First-principles data

According to hybrid DFT (HSE06), Pb₃SnSe₄ in P4/mmm (uniaxial [110] strain of +0.8%) (remark: doubtful: it includes the strain energy of another functional's geometry) has a total energy per atom referenced to zero strain of 2.256 meV per atom.

According to DFT-PBEsol, Y₃AlO₆ in R3 (-1.6% (0001) biaxial strain) has a total energy per atom referenced to zero strain of 7.149 meV per atom and a direction-averaged in-plane stress σip (positive for tension) of -5.603 GPa.

According to MACE-MPA-0 (machine-learned potential), willemite-II Si3N4 in I-43d (+2.4% uniaxial strain along [111]) has a total energy per atom referenced to zero strain of 8.438 meV per atom and a uniaxial normal stress (compression negative) of 11.39 GPa.

At the PET-MAD-S 1.6 (machine-learned potential) level, TiNbO₄ in Cmmm (under +2.25% shear between [010] and [001]) shows a total energy per atom referenced to zero strain of 1.825 meV per atom and a shear stress of 2.396 GPa.

According to PET-MAD-S 1.6 (machine-learned potential), Al₃As₂Sb in P3m1 (under +4.5% shear between [11-20] and [1-100]) has a total energy per atom referenced to zero strain of 5.589 meV per atom and a shear stress of 1.630 GPa.

At the PET-OMAD-S (machine-learned potential) level, CdMg₃S₂Se₂ in Cmm2 (+0.75% (001) biaxial strain) shows a total energy per atom referenced to zero strain of 0.373 meV per atom and a direction-averaged in-plane stress σip (positive for tension) of 0.309 GPa.

According to MACE-MPA-0 (machine-learned potential), InGaAl₂O₆ in Cm (-0.75% (010) biaxial strain) has a total energy per atom referenced to zero strain of 1.231 meV per atom and a direction-averaged in-plane stress σip (positive for tension) of -2.389 GPa.

At the PET-MAD-S 1.6 (machine-learned potential) level, Au₇In₃Sn₂Bi₃ in P3m1 (-1.5% biaxial strain parallel to (0001), zero out-of-plane strain) shows a total energy per atom referenced to zero strain of 5.200 meV per atom and a direction-averaged in-plane stress σip (positive for tension) of -2.371 GPa.

At the DFT-PBE level, GeSi2N4 in Pm (+3% biaxial strain in the (001) plane, other dimensions held) (remark: doubtful) shows a total energy per atom referenced to zero strain of 29.85 meV per atom.

At the PET-OMat-S (machine-learned potential) level, Zn2SSe in P3m1 (+3% biaxial strain in the (0001) plane) shows a total energy per atom referenced to zero strain of 14.95 meV per atom and a direction-averaged in-plane stress σip (positive for tension) of 3.473 GPa.

According to CHGNet 0.3.0 (machine-learned potential), a sheet of ScBiSb₂Te₆ (in-plane strain: +0.5%, biaxial) has a total energy per atom referenced to zero strain of 0.109 meV per atom and a mean in-plane 2D stress (positive = tensile) of 0.111 N/m.

According to PET-OMat-S (machine-learned potential), wurtzite MgS in P63mc (-1.6% biaxial strain in the (0001) plane) has a total energy per atom referenced to zero strain of 3.157 meV per atom and a direction-averaged in-plane stress σip (positive for tension) of -1.437 GPa.

At the DFT-PBE level, Pb₂GeSe₃ in P-3m1 (under +3.6% shear between [0001] and [1-100]) shows a total energy per atom referenced to zero strain of 4.867 meV per atom and a shear stress of 1.557 GPa.

According to PET-OMat-S (machine-learned potential), NaLiSb2F12 in R-3m (+1.6% biaxial strain in the (10-10) plane) has a total energy per atom referenced to zero strain of 1.005 meV per atom and a direction-averaged in-plane stress σip (positive for tension) of 0.577 GPa.

At the MACE-MPA-0 (machine-learned potential) level, LaFe3Si2 in P6/mmm (+2.4% biaxial strain in the (0001) plane, other dimensions held) shows a total energy per atom referenced to zero strain of 13.13 meV per atom and a direction-averaged in-plane stress σip (positive for tension) of 5.417 GPa.

According to PET-OMat-S (machine-learned potential), Fe₄Co₃Pt in P4/mmm (-2% (100) biaxial strain) has a total energy per atom referenced to zero strain of 1.799 meV per atom and a direction-averaged in-plane stress σip (positive for tension) of -1.002 GPa.

At the DFT-PBE level, Ge2TeSe in R3m (-1% biaxial strain in the (0001) plane) shows a total energy per atom referenced to zero strain of 1.541 meV per atom and a direction-averaged in-plane stress σip (positive for tension) of -0.950 GPa.

At the DFT-PBE level, Fe2S3 in R-3c (-1.5% uniaxial strain along [0001]) shows a total energy per atom referenced to zero strain of 1.216 meV per atom and a uniaxial normal stress (compression negative) of -2.112 GPa.

At the DFT (LDA) level, Zn₃PSb in Pmm2 (-1.2% (001) biaxial strain) (remark: doubtful) shows a total energy per atom referenced to zero strain of 1.996 meV per atom.

According to DFT (LDA), SnGe2Se3 in C2/m (+1.5% biaxial strain in the (010) plane) has a total energy per atom referenced to zero strain of 4.153 meV per atom and a direction-averaged in-plane stress σip (positive for tension) of 1.906 GPa.

According to CHGNet 0.3.0 (machine-learned potential), rocksalt cesium chloride in Fm-3m (uniaxial [111] strain of +0.5%) has a total energy per atom referenced to zero strain of 0.038 meV per atom and a uniaxial normal stress (compression negative) of 0.055 GPa.

According to DFT-PBE, In4Ga2P5As in Pm (+2% biaxial strain in the (100) plane, other dimensions held) has a total energy per atom referenced to zero strain of 8.040 meV per atom and a direction-averaged in-plane stress σip (positive for tension) of 2.531 GPa.

At the DFT-PBEsol level, Ta₂W₂MoN₅ in P3m1 (+1.6% (0001) biaxial strain) shows a total energy per atom referenced to zero strain of 11.09 meV per atom and a direction-averaged in-plane stress σip (positive for tension) of 10.89 GPa.

At the PET-OMat-S (machine-learned potential) level, Ga₆As₃PSb₂ in P1 (-1.5% (001) biaxial strain) shows a total energy per atom referenced to zero strain of 4.894 meV per atom and a direction-averaged in-plane stress σip (positive for tension) of -2.104 GPa.

At the PET-MAD-S 1.6+D3(BJ) (machine-learned potential) level, marcasite-type RuSb2 in Pnnm (+2.4% biaxial strain in the (001) plane, other dimensions held) shows a total energy per atom referenced to zero strain of 25.70 meV per atom and a direction-averaged in-plane stress σip (positive for tension) of 7.601 GPa.

According to Stillinger-Weber (force field), Zn₃S₂Se in P3m1 (-4.5% (0001) biaxial strain) has a total energy per atom referenced to zero strain of 46.09 meV per atom and a direction-averaged in-plane stress σip (positive for tension) of -9.765 GPa.

At the DFT-PBE level, Sr2PbTi3O9 in P4/mmm (+1% biaxial strain in the (001) plane, other dimensions held) shows a total energy per atom referenced to zero strain of 2.704 meV per atom and a direction-averaged in-plane stress σip (positive for tension) of 3.822 GPa.

At the optB88-vdW level, zirconium tribromide (ZrBr₃) in P6₃/mcm (+0.8% (11-20) biaxial strain) shows a total energy per atom referenced to zero strain of 0.788 meV per atom and a direction-averaged in-plane stress σip (positive for tension) of 0.437 GPa.

At the DFT (LDA) level, Hf₃S₄Se₂ in P-3m1 (+2% (0001) biaxial strain) shows a total energy per atom referenced to zero strain of 6.855 meV per atom and a direction-averaged in-plane stress σip (positive for tension) of 2.804 GPa.

According to DFT-PBEsol, W2MoO9 in Cmmm (+3.6% biaxial strain in the (001) plane, other dimensions held) (remark: doubtful) has a total energy per atom referenced to zero strain of 51.06 meV per atom.

According to PET-OMAD-S (machine-learned potential), Ge₃Si in P3m1 (uniaxial [11-20] strain of +2.4%) has a total energy per atom referenced to zero strain of 4.175 meV per atom and a uniaxial normal stress (compression negative) of 2.518 GPa.

According to DFT-PBE, Ga₇P₅As₂ in R3m (-1.5% (10-10) biaxial strain) has a total energy per atom referenced to zero strain of 5.201 meV per atom and a direction-averaged in-plane stress σip (positive for tension) of -2.479 GPa.